When the reaction Ti(NH3)Cl2* → Ti(NH3)Cl* + Cl* on N/Ti-terminated TiN(100) is calculated with harmonic transition-state theory on optB88-vdW//rev-vdW-DF2 (remark: the same calculation in rev-vdW-DF2 missed its lab check on barriers; a lower minimum than the products' lies just after the saddle), the log10 of the backward rate constant in s⁻¹ (300 °C, per site at unit coverages) is 13.0.

When the decomposition of chemisorbed or physisorbed HfCl₂ to surface-bound HfCl and Cl on Hf/N-terminated HfN(100) is calculated with harmonic transition-state theory on r2SCAN+rVV10//rev-vdW-DF2 (remark: the same calculation in rev-vdW-DF2 missed its lab check on barriers; the program warned about an electronic state), the log10 of the backward rate constant in s⁻¹ (300 °C, per site at unit coverages) is 7.6.

We ran harmonic transition-state theory on r2SCAN+rVV10//rev-vdW-DF2 on *SiH₂I₂ → *SiH₂I + *I over Mo(321) (remark: the same calculation in rev-vdW-DF2 missed its lab check on barriers; it probably has a faster way to split; no saddle, as the path falls straight to the products; a reactant or product has no intact minimum; further bonds break past the saddle) and found that its log10 of the backward rate constant in s⁻¹ (300 °C, per site at unit coverages) is 12.9.

We ran harmonic transition-state theory on r2SCAN+rVV10//rev-vdW-DF2 on the dissociation of adsorbed CHCHCCHCHC into adsorbed CCHCHCCHC and adsorbed H on the Si-terminated (021) surface of C49-TiSi₂ (indexed with a < c < b) (remark: the same calculation in rev-vdW-DF2 missed its lab check on barriers) and found that its log10 of the backward rate constant in s⁻¹ (300 °C, per site at unit coverages) is 9.1.

When the Langmuir–Hinshelwood reaction between Al(N(CH₃)₂)2* and TiF₄* giving Al(N(CH₃)₂)2F* and TiF₃* on an Al-terminated γ-TiAl(110) slab is calculated with harmonic transition-state theory on r2SCAN+rVV10//rev-vdW-DF2 (remark: the same calculation in rev-vdW-DF2 missed its lab check on barriers; the energy of spin polarization is rev-vdW-DF2's; the slab's lower magnetic state isn't used), the log10 of the backward rate constant in s⁻¹ (300 °C, per site at unit coverages) is 12.2.

When the elementary step AlH(CH₃)₂* + TiI₄* → AlH(CH₃)₂I* + TiI₃* on Al-terminated Al₃Ti(110) is calculated with harmonic transition-state theory on r2SCAN+rVV10//rev-vdW-DF2 (remark: the same calculation in rev-vdW-DF2 missed its lab check on barriers; a bond is so stretched that an adsorbate may be little more than its pieces; may include the slab's own magnetism), the log10 of the backward rate constant in s⁻¹ (300 °C, per site at unit coverages) is 10.7.

We ran harmonic transition-state theory on RPBE//rev-vdW-DF2 on the reaction Ru(cymene)(chd)* → Ru(cyclo[CH2CHCHCHCHCH])(cymene)* + H* on Ru(10-11) (chd: 1,3-cyclohexadiene, cymene: p-cymene) (remark: a lower path, on which other bonds change too, may exist) and found that its log10 of the backward rate constant in s⁻¹ (300 °C, per site at unit coverages) is -8.4 and its log10 of the reaction probability per collision from the gas (300 °C) is -13.9.

We ran harmonic transition-state theory on RPBE//rev-vdW-DF2 on the reaction Ni(iPr-amd)2* → Ni(iPr-amd)* + iPr-amd* on Ni-terminated δ-Ni2Si(100) (axes b < a < c) (iPr-amd: N,N'-diisopropylacetamidinate) (remark: DFT didn't follow the whole path) and found that its log10 of the backward rate constant in s⁻¹ (300 °C, per site at unit coverages) is -5.5 and its log10 of the reaction probability per collision from the gas (300 °C) is -13.1.

When HCl + O → OH + Cl (all species adsorbed on Si-terminated PtSi(011), unit cell with b < a < c) is calculated with harmonic transition-state theory on RPBE//rev-vdW-DF2 (remark: no saddle, as the path falls straight to the products), the log10 of the backward rate constant in s⁻¹ (300 °C, per site at unit coverages) is -6.7.

When Ti₅Si₃(0001), Si/Ti-terminated: C₂H₂* → 2 CH* is calculated with harmonic transition-state theory on RPBE//rev-vdW-DF2 (remark: the program warned about an electronic state; the saddle has no imaginary mode on a rigid slab; its magnetic state may differ from rev-vdW-DF2's; the barrier may be too low, as DFT didn't follow the whole path), the log10 of the backward rate constant in s⁻¹ (300 °C, per site at unit coverages) is 0.7.

When the decomposition of chemisorbed or physisorbed CH₂CNCH₂ to surface-bound CH₂NCCH and H on Ni/Si-terminated NiSi(111) is calculated with harmonic transition-state theory on rev-vdW-DF2 (remark: this method missed its lab check on barriers), the log10 of the backward rate constant in s⁻¹ (300 °C, per site at unit coverages) is 3.8.

When the transfer of one oxygen atom from HCO* to the surface, leaving CH*, on Co/Si-terminated CoSi(100) with Si preadsorbed at an areal density of 13.7 nm⁻² (1.17 nm² cell) is calculated with harmonic transition-state theory on RPBE//rev-vdW-DF2 (remark: the barrier may be far too high, as the path may not begin at the reactant's lowest pose), the log10 of the backward rate constant in s⁻¹ (300 °C, per site at unit coverages) is -9.2.

We ran harmonic transition-state theory on RPBE//rev-vdW-DF2 on Ir(CO)₄(a) → Ir(CO)₃(a) + CO(a) on the iridium (111) surface and found that its log10 of the backward rate constant in s⁻¹ (300 °C, per site at unit coverages) is 2.2.

We ran harmonic transition-state theory on r2SCAN+rVV10//rev-vdW-DF2 on the reaction of adsorbed RuCl₄ with adsorbed Al to form adsorbed RuCl₃ and adsorbed AlCl on the Al-terminated (100) facet of RuAl (remark: the same calculation in rev-vdW-DF2 missed its lab check on barriers; a bond is so stretched that an adsorbate may be little more than its pieces; the saddle is only one stage's, and another may be higher; DFT didn't follow the whole path) and found that its log10 of the backward rate constant in s⁻¹ (300 °C, per site at unit coverages) is 7.4.

When the reaction Mo(C6H6)2* → Mo(cyclo[CCHCHCHCHCH])(C6H6)* + H* on Mo/N-terminated β-Mo2N(001) is calculated with harmonic transition-state theory on RPBE//rev-vdW-DF2, the log10 of the backward rate constant in s⁻¹ (300 °C, per site at unit coverages) is -6.0 and the log10 of the reaction probability per collision from the gas (300 °C) is -8.4.

When the elementary step NH₃(ads) + Br(ads) → NH₂(ads) + HBr(ads) on tetragonal MoSi₂(112) with Si termination is calculated with harmonic transition-state theory on RPBE//rev-vdW-DF2, the log10 of the backward rate constant in s⁻¹ (300 °C, per site at unit coverages) is 12.4.

When CNH₂_ad → CNH_ad + H_ad on the (010) facet of ScSi terminated by both Sc and Si (axis lengths c < a < b) is calculated with harmonic transition-state theory on optB88-vdW//rev-vdW-DF2 (remark: the same calculation in rev-vdW-DF2 missed its lab check on barriers), the log10 of the backward rate constant in s⁻¹ (300 °C, per site at unit coverages) is -1.3.

When the surface reaction Si₃H₈* + Br* → SiH₃SiH₂SiH₂* + HBr* on the Si-terminated Mo₃Si(110) surface is calculated with harmonic transition-state theory on optB88-vdW//rev-vdW-DF2 (remark: the same calculation in rev-vdW-DF2 missed its lab check on barriers; an adsorbate has partly split), the log10 of the backward rate constant in s⁻¹ (300 °C, per site at unit coverages) is 10.8.

When BC* → B* + C* on TaSi₂(101̄2) (Si-terminated) is calculated with harmonic transition-state theory on rev-vdW-DF2 (remark: this method missed its lab check on barriers; the surface itself rearranges), the log10 of the backward rate constant in s⁻¹ (300 °C, per site at unit coverages) is 4.2.

We ran harmonic transition-state theory on RPBE//rev-vdW-DF2 on the reaction SiCl2F2* → SiCl2F* + F* on Ru/Si-terminated CsCl-type RuSi(110) (remark: DFT didn't follow the whole path) and found that its log10 of the backward rate constant in s⁻¹ (300 °C, per site at unit coverages) is -0.7 and its log10 of the reaction probability per collision from the gas (300 °C) is -17.1.

We ran harmonic transition-state theory on RPBE//rev-vdW-DF2 on the reaction AlH2(dmap)* → AlH(dmap)* + H* on Cu(111) (dmap: 1-dimethylamino-2-propoxide) and found that its log10 of the backward rate constant in s⁻¹ (300 °C, per site at unit coverages) is 11.0 and its log10 of the reaction probability per collision from the gas (300 °C) is -0.3.

We ran harmonic transition-state theory on optB88-vdW//rev-vdW-DF2 on the surface reaction Ta(NH₂)Br₄(ads) + H(ads) → Ta(NH₂)Br₃(ads) + HBr(ads) on N-terminated ε-TaN(101̄1) (remark: the same calculation in rev-vdW-DF2 missed its lab check on barriers; a reactant or product has no intact minimum) and found that its log10 of the backward rate constant in s⁻¹ (300 °C, per site at unit coverages) is -3.3.

When the reaction CH* → C* + H* on Al/Sc-terminated Al3Sc(111) precovered with 14.6 N per nm² (1.16 nm² cell) is calculated with harmonic transition-state theory on RPBE//rev-vdW-DF2 (remark: the surface itself rearranges; the layer rearranges into a higher form than its reference, and a lower one may exist; the layer rearranges into a lower form than its reference; the layer has a lower arrangement that the search missed; the barrier may be too high, as the path starts above the reactants' lowest state; counts from the reactant's rearranged layer; may include a further rebuilding of the surface), the log10 of the backward rate constant in s⁻¹ (300 °C, per site at unit coverages) is -14.4.

We ran harmonic transition-state theory on RPBE//rev-vdW-DF2 on the reaction Al(CH3)3* → Al(CH3)2* + CH3* on Al-terminated θ-CuAl2(001) precovered with 2.2 acac per nm² (1.83 nm² cell, acac: acetylacetonate) (remark: the surface itself rearranges; the layer rearranges into a higher form than its reference, and a lower one may exist; the layer has a lower arrangement that the search missed; the barrier may be too low, as DFT didn't follow the whole path; getting through the layer probably has a higher barrier) and found that its log10 of the backward rate constant in s⁻¹ (300 °C, per site at unit coverages) is 4.8.

We ran harmonic transition-state theory on optB88-vdW//rev-vdW-DF2 on the reaction Al(CH3CH(CH2)CH3)2Cl* → Al(CH3CH(CH2)CH3)Cl* + CH3CH(CH2)CH3* on Al/Rh-terminated RhAl(110) (remark: the same calculation in rev-vdW-DF2 missed its lab check on barriers) and found that its log10 of the backward rate constant in s⁻¹ (300 °C, per site at unit coverages) is 7.7 and its log10 of the reaction probability per collision from the gas (300 °C) is 0.0.

We ran harmonic transition-state theory on rev-vdW-DF2 on the reaction AlClI2* → AlClI* + I* on Al/Co-terminated CoAl(110) (remark: this method missed its lab check on barriers; a bond is so stretched that an adsorbate may be little more than its pieces) and found that its log10 of the backward rate constant in s⁻¹ (300 °C, per site at unit coverages) is 6.9.

We ran harmonic transition-state theory on RPBE//rev-vdW-DF2 on the reaction W((CH3)3CN)2* → W(CH3C(CH2)(CH3)N)((CH3)3CN)* + H* on W(110) (remark: a ligand is bound by another atom than usual) and found that its log10 of the backward rate constant in s⁻¹ (300 °C, per site at unit coverages) is 0.7.

When AlBr* dissociation to Al* and Br* on Al-terminated Al₃Ta(110) is calculated with harmonic transition-state theory on optB88-vdW//rev-vdW-DF2 (remark: the same calculation in rev-vdW-DF2 missed its lab check on barriers; the saddle is mainly another motion than the bond's breaking), the log10 of the backward rate constant in s⁻¹ (300 °C, per site at unit coverages) is 8.5 and the log10 of the reaction probability per collision from the gas (300 °C) is 0.0.

When the reaction SiICH3* → CH3* + SiI* on Si-terminated NbSi2(10-12) is calculated with harmonic transition-state theory on optB88-vdW//rev-vdW-DF2 (remark: the same calculation in rev-vdW-DF2 missed its lab check on barriers; a pose with a barely broken bond is lower; the surface itself rearranges), the log10 of the backward rate constant in s⁻¹ (300 °C, per site at unit coverages) is -0.9.

When Si₂Cl₆(ads) → SiCl₂SiCl₃(ads) + Cl(ads) on Si-terminated CoSi₂(111) is calculated with harmonic transition-state theory on RPBE//rev-vdW-DF2, the log10 of the backward rate constant in s⁻¹ (300 °C, per site at unit coverages) is -1.3 and the log10 of the reaction probability per collision from the gas (300 °C) is -19.9.

We ran harmonic transition-state theory on optB88-vdW//rev-vdW-DF2 on hfac* + NH₃* → Hhfac* + NH₂* on Rh(111) (Hhfac: hexafluoroacetylacetone (enol), hfac: hexafluoroacetylacetonate) (remark: the same calculation in rev-vdW-DF2 missed its lab check on barriers) and found that its log10 of the backward rate constant in s⁻¹ (300 °C, per site at unit coverages) is 8.8.

When surface decomposition of CH₃NCH₂* to CH₂NCH₂* + H* on the Si termination of tetragonal-phase WSi₂(112) is calculated with harmonic transition-state theory on optB88-vdW//rev-vdW-DF2 (remark: the same calculation in rev-vdW-DF2 missed its lab check on barriers), the log10 of the backward rate constant in s⁻¹ (300 °C, per site at unit coverages) is 2.5 and the log10 of the reaction probability per collision from the gas (300 °C) is 0.0.